Relaxed structures from a DFT study of Si on In's site next to interstitial H in InP (F-43m)

They can include metastable forms, forms that only their symmetry keeps from distorting, and reference structures, such as a clean host or a free molecule. Many lattices were held, and may come from another functional. Learned potentials proposed many of the starting structures, and made any amorphous part.

A supercell with the defect (1 H, 107 In, 108 P and 1 Si atoms, charge +1, net moment 1 μB), relaxed in HSE06:
217
Lattice="0 0 17.7201 0 17.7203 0 -17.7203 0 0" pbc="T T T"
In -2.894 2.919 0.032
In -2.955 8.864 -0.001
In -5.94 11.781 0
In -0.003 11.81 0.004
In -3.041 14.68 -0.002
In -14.8 14.825 0.032
In -8.857 14.766 -0.001
In -5.911 17.717 0.003
H -0.78 16.934 0.785
P -16.294 1.425 1.285
P -10.328 1.481 1.475
P -4.421 1.467 1.477
P -13.292 4.429 1.47
P -7.377 4.429 1.473
P -1.466 4.453 1.465
P -16.24 7.393 1.475
P -10.345 7.376 1.476
P -4.428 7.383 1.473
P -13.292 10.344 1.473
P -7.406 10.315 1.483
P -1.48 10.338 1.48
P -4.484 13.236 1.504
P -16.255 13.3 1.477
P -10.338 13.292 1.473
P -7.383 16.24 1.48
P -13.267 16.254 1.465
P -1.699 16.024 1.697
In -11.817 2.948 2.946
In -0.033 2.919 2.893
In -14.772 5.904 2.946
In -8.864 5.902 2.95
In -11.819 8.857 2.95
In -14.801 17.688 2.894
In -8.857 0.001 2.954
In -3.041 0.002 3.04
In -5.905 2.957 2.95
In -2.957 5.914 2.957
In -5.916 8.848 2.956
In 0 8.864 2.954
In -14.764 11.817 2.951
In -8.873 11.805 2.956
In -2.969 11.787 2.969
In 0 14.681 3.039
In -11.806 14.763 2.957
In -5.934 14.752 2.969
P -13.336 1.465 4.38
P -7.379 1.477 4.428
P -1.477 1.466 4.42
P -16.256 4.384 4.38
P -10.344 4.423 4.424
P -4.427 4.429 4.426
P -13.298 7.377 4.424
P -7.391 7.373 4.433
P -1.473 7.382 4.428
P -16.243 10.341 4.428
P -10.348 10.33 4.433
P -4.444 10.316 4.443
P -13.292 13.293 4.427
P -7.404 13.277 4.443
P -16.255 16.243 4.42
P -10.338 16.247 4.428
P -1.504 13.236 4.484
P -4.484 16.216 4.484
In -11.835 0.002 5.881
In -5.939 0 5.939
In -14.774 2.947 5.892
In -8.862 2.952 5.902
In -2.951 2.956 5.903
In -17.718 5.885 5.881
In -11.815 5.905 5.901
In -5.909 5.901 5.909
In -2.956 8.848 5.916
In -14.768 8.858 5.902
In -8.864 8.856 5.907
In -11.819 11.811 5.909
In -5.916 11.805 5.916
In 0 11.78 5.94
In -14.764 14.77 5.903
In -8.873 14.765 5.915
In -2.969 14.751 5.933
In -0.004 17.717 5.91
P -16.246 1.475 7.376
P -10.346 1.471 7.367
P -4.428 1.478 7.379
P -13.297 4.424 7.368
P -7.384 4.422 7.384
P -1.473 4.429 7.376
P -16.25 7.374 7.367
P -10.342 7.379 7.382
P -4.434 7.373 7.39
P -13.298 10.336 7.384
P -7.391 10.329 7.391
P -1.483 10.314 7.406
P -16.243 13.292 7.379
P -10.348 13.287 7.39
P -4.444 13.277 7.404
P -13.292 16.247 7.376
P -7.406 16.237 7.405
P -1.48 16.241 7.382
In -11.808 2.957 8.846
In -14.764 5.912 8.846
In -14.764 0.004 8.854
In -8.872 0.006 8.871
In -2.955 0.001 8.856
In -17.717 2.957 8.854
In -5.903 2.953 8.862
In -8.857 5.907 8.857
In -2.95 5.902 8.863
In -17.715 8.848 8.871
In -11.813 8.863 8.857
In -5.908 8.856 8.864
In -14.768 11.818 8.862
In -8.864 11.813 8.864
In -2.956 11.805 8.872
In -11.819 14.771 8.863
In -5.916 14.765 8.872
In 0 14.766 8.856
P -13.281 1.479 10.323
P -7.367 1.471 10.345
P -1.476 1.481 10.328
P -16.242 4.439 10.323
P -10.332 4.428 10.331
P -4.424 4.423 10.343
P -13.292 7.389 10.331
P -7.383 7.379 10.341
P -1.476 7.376 10.344
P -10.342 10.338 10.341
P -4.433 10.33 10.347
P -16.25 10.353 10.345
P -13.298 13.296 10.343
P -7.391 13.287 10.347
P -1.473 13.292 10.338
P -16.24 16.245 10.328
P -10.345 16.244 10.344
P -4.428 16.248 10.337
In -17.708 0.013 11.788
In -11.812 0.009 11.812
In -5.882 0.003 11.835
In -2.947 2.948 11.817
In -14.744 2.977 11.781
In -8.846 2.957 11.808
In -17.712 5.908 11.812
In -11.802 5.918 11.802
In -5.901 5.905 11.815
In -14.764 8.874 11.808
In -8.857 8.863 11.812
In -2.95 8.857 11.818
In -17.718 11.838 11.835
In -11.815 11.819 11.815
In -5.909 11.811 11.818
In -14.773 14.773 11.816
In -8.864 14.771 11.818
In -2.957 14.763 11.806
P -16.224 1.497 13.251
P -10.323 1.479 13.281
P -4.38 1.465 13.336
P -13.278 4.442 13.278
P -7.368 4.424 13.296
P -1.471 4.428 13.292
P -16.242 7.397 13.281
P -10.332 7.389 13.292
P -4.424 7.377 13.297
P -7.384 10.336 13.297
P -1.474 10.344 13.291
P -13.296 10.352 13.295
P -16.256 13.339 13.335
P -10.344 13.296 13.297
P -4.427 13.294 13.291
P -13.291 16.249 13.29
P -7.377 16.247 13.291
P -1.466 16.255 13.266
In -14.727 0.064 14.726
In -17.657 2.991 14.729
In -11.782 2.977 14.743
In -14.743 5.939 14.743
In -8.854 0.004 14.763
In -5.892 2.947 14.773
In -8.846 5.912 14.763
In -2.947 5.904 14.772
In -17.717 8.867 14.763
In -11.808 8.874 14.763
In -5.903 8.859 14.767
In -14.773 11.828 14.773
In -8.862 11.818 14.768
In -2.951 11.817 14.763
In -11.816 14.774 14.772
In -5.905 14.77 14.763
In -0.033 14.825 14.799
In -2.893 17.688 14.801
P -13.25 1.497 16.223
P -7.377 1.475 16.245
P -10.324 4.439 16.241
P -16.224 4.469 16.223
P -13.281 7.397 16.241
P -7.367 7.375 16.249
P -1.476 7.392 16.239
P -16.245 10.344 16.245
P -4.428 10.341 16.243
P -10.346 10.353 16.249
P -7.379 13.292 16.243
P -10.328 16.245 16.239
P -1.284 1.422 16.297
P -4.38 4.384 16.255
P -13.335 13.339 16.255
P -1.477 13.3 16.254
P -4.421 16.244 16.253
P -16.292 16.432 16.292
Si -17.488 0.223 17.493
In -11.789 0.012 17.708
In -14.728 2.992 17.656
In -8.855 2.957 17.716
In -17.708 5.932 17.707
In -11.812 5.908 17.711
In -5.882 5.885 17.717
In -8.872 8.848 17.715
In -14.764 8.866 17.716
In -11.835 11.838 17.718
